First-principles data

compound	space group	method	harmonic average of the effective mass of holes over crystal directions [m₀]
monoclinic MgNb<sub>2</sub>O<sub>2</sub>F<sub>8</sub>	C2/m, #12	LDA+U	4.059